crystal, symmetry, system, theory, remark, result
clean Mo(110) surface, -, "C atom (bonded to H, N and 2 C; one of 2 alike) of intact adsorbed SiH3(NiPr2), surface coverage 0.89 nm⁻²", r²SCAN+rVV10, "at best metastable, as a reacted form is lower", r(C-H) 1.10 Å; r(C-N) 1.51 Å; shortest C–C bond length 1.52 Å; maximum C–C bond length 1.53 Å; height above the topmost non-hydrogen atom of the adsorbate-free surface 3.1 Å
Si, Fd-3m, "ordered alloy with Bi substituting for 1 of 16 Si atoms, neutral Si15Bi supercell, space group F-43m, (111)[11-2] shear, all other stress components relaxed", PBEsol, -, true stress in shear at 21% strain 4.74 GPa; true stress in shear at 24.5% strain 4.99 GPa; true stress in shear at 28% strain 5.09 GPa; true stress in shear at 31.5% strain 5.08 GPa; true stress in shear at 35% strain 5.03 GPa; true stress in shear at 38.5% strain 4.88 GPa
the second intermediate in the aqueous cleavage of the Si-Si bond of Si(SiH3)F2-SiH3 (a cluster model of silicon) by OH⁻, -, "3 further explicit waters, etchant at 1 mol/L, associative path; at this point: with the bond broken and a new group on the center", ωB97M-V/SMD//B3LYP-D4, -, net atomic charge of the silicon centre from intrinsic atomic orbitals 1.64 e; q_IAO(leaving Si) -0.30 e; Wiberg index of the Si–O bond just formed 0.84
"Cl-transfer step from adsorbed BH2Cl to the Cu(111) surface, BH2Cl* → BH2* + Cl*", -, -, rev-vdW-DF2, -, "B-Cl separation at the saddle point for the dissociating bond 2.40 Å; rigid-slab imaginary frequency at the first-order saddle point, given as a positive number 164 1/cm; net charge on the adsorbate at the saddle point (Bader partitioning) -0.56 e; zero-point energy contribution to the forward activation barrier -0.03 eV"